| formula | symmetry | case | experimental value | functional | result |
|---|---|---|---|---|---|
| Zr2GeAs | R-3m | - | - | r²SCAN | average Bader volume per Zr atom 14.7 Å^3; average Bader volume per Ge atom 26.0 Å^3; average Bader volume per As atom 26.4 Å^3 |
| AgInSnSe3 | Cmcm, orthorhombic | - | - | r²SCAN+rVV10 | electron effective mass 0.37 m_e |
| Mg3Pt2AuGa3 | P-62m, hexagonal | - | - | r²SCAN | Ga quadrupolar coupling magnitude 28.9 MHz; highest ν_NQR(Ga) 14.6 MHz |
| La4Rh3Ga | Pmm2 | - | - | r²SCAN | real permittivity ε′ at 633 nm 1.8; imaginary permittivity ε″ at 633 nm 23 |
| Y7Ta3O18 | P-1, triclinic | - | - | r²SCAN | minimum tantalum–oxygen bond distance d_min 1.93 angstrom; minimum yttrium–oxygen bond distance d_min 2.19 angstrom |
| AlNbO4 | P2/c, monoclinic | - | - | r²SCAN | average Bader volume per Al atom 3.2 Å^3; average Bader volume per Nb atom 8.9 Å^3; average Bader volume per O atom 12.0 Å^3 |
| CsSbSiS4 | P21/m, monoclinic | - | - | r²SCAN+rVV10 | E_form -0.88 eV per atom |
| ScNpS3 | Cmcm, orthorhombic | - | - | r²SCAN | E_form -2.20 eV per atom |
| YHAt2 | P63/mmc, hexagonal | - | - | r²SCAN+rVV10 shifted to the HSE06 gap | n(0) 2.48; optical permittivity ε_opt 6.16; refractive index n (λ = 589 nm) 2.64; zero-frequency electronic birefringence Δn(0) 0.001; birefringence value (Δn) at λ = 589 nm 0.016; νd 12 |
| Dy3CuSnS7 | P63, hexagonal | Mössbauer hyperfine parameters of 119Sn | - | r²SCAN | isomer shift (IS) at the Sn site relative to CaSnO3 or SnO2 1.37 mm/s; quadrupole splitting (QS) at the Sn site 0.27 mm/s; EFG Vzz (Sn) -3.28 ×10²¹ V/m²; quadrupole asymmetry parameter for tin 0.00 |
| C14H4N2O8Pb2 | C2/c, monoclinic | - | - | r²SCAN+rVV10 | C11 34.4 GPa; C12 28.0 GPa; C13 14.5 GPa; C22 40.7 GPa; C23 21.8 GPa; C33 34.7 GPa |
| Ra2BiI | R-3m | - | - | r²SCAN+rVV10 | energy above the hull (EAH) 0.0 meV/atom; cohesive energy (E_coh) 3.31 eV per atom; density ρ 6.51 g cm⁻³; DFT+SOC formation energy -1.462 eV per atom |
| FrPdH | Cmcm, orthorhombic | - | - | r²SCAN+rVV10 shifted to the HSE06 gap | calculated E_onset − Eg 0.11 eV; energy at which direct absorption first reaches 10 per micrometre 2.53 eV; linear absorption coefficient (direct transitions, 589 nm) 2.8 per μm; ideal solar cell efficiency η (thickness L = 0.5 μm, direct absorption) 21.3 % |
| ZrMn2Pt9 | P4/mmm, tetragonal | - | - | r²SCAN | electronic density of states at the Fermi level N(EF) 0.73 per eV per atom |
| CsBe2UCl8 | R-3, rhombohedral | - | - | r²SCAN+U | n(Cs 5p) per atom summed over filled states 6.0; centre of gravity of the occupied Cs 5p states with respect to the top of the valence band -7.77 eV; n(U 6d) per atom summed over filled states 1.5; n(U 5f) per atom summed over filled states 3.2; centre of gravity of the occupied U 5f states with respect to the top of the valence band -0.05 eV; n(Cl 3p) per atom summed over filled states 5.4 |
| Ti3Al4C6 | R-3m, rhombohedral | - | - | r²SCAN | electronic density of states at the Fermi level N(EF) 0.16 per eV per atom |
| MnTiTaO6 | P42nm, tetragonal | - | - | r²SCAN+U | ΘCW -41 K |
| Dy3Co6Sn5 | Immm | - | - | r²SCAN | average Dy Bader charge 1.53 e; average Co Bader charge -0.37 e; average Sn Bader charge -0.47 e |
| ScMg4 | I4/m, tetragonal | - | - | r²SCAN | bulk resistivity times mean free path along the axis where the product is largest 13.7 ×10⁻¹⁶ Ω m²; degree of spin polarization of the current -6 % |
| NiPd7Pt4 | P-3m1, trigonal | - | - | r²SCAN | C11 329 GPa; C12 165 GPa; C13 148 GPa; C33 311 GPa; C44 45.1 GPa; C14 -19.1 GPa |
| CsAgPuCl5 | C2/c, monoclinic | - | - | r²SCAN+rVV10 | density of states effective mass for electrons 9.2 m_e; CB effective density of states at 300 K 7e+20 cm^-3; ΔE to next CB (same spin) 0.00 eV; energy offset to the CBM of the other spin channel 1.61 eV; m*_DOS,h 17 m_e; effective density of states in the valence band at 300 K 1.8e+21 cm^-3 |
| Sc2RuAuC | P4/mmm | - | - | r²SCAN | EFG Vzz (Sc) -7.43 ×10²¹ V/m²; quadrupole asymmetry parameter for scandium 0.39; Sc quadrupolar coupling magnitude 39.5 MHz; highest ν_NQR(Sc) 8.34 MHz; EFG Vzz (Ru) -27.7 ×10²¹ V/m²; quadrupole asymmetry parameter for ruthenium 0.00 |
| TaSbO4 | Cmc21, orthorhombic | - | TaSbO4 (stibiotantalite, Pna21): refractive index = 2.404 (at 589 nm, middle principal value, natural mineral), size of the birefringence = 0.08 (single crystal, at 589 nm) | r²SCAN shifted to the HSE06 gap | n(0) 2.20; optical permittivity ε_opt 4.84; refractive index n (λ = 589 nm) 2.27; zero-frequency electronic birefringence Δn(0) 0.025; birefringence value (Δn) at λ = 589 nm 0.034; νd 23 |
| Pb(OH)Br | Pnma | - | - | r²SCAN | EFG Vzz (Pb) 15.0 ×10²¹ V/m²; quadrupole asymmetry parameter for lead 0.83; EFG Vzz (O) 10.4 ×10²¹ V/m²; quadrupole asymmetry parameter for oxygen 0.05; O quadrupolar coupling magnitude 6.46 MHz; highest ν_NQR(O) 1.94 MHz |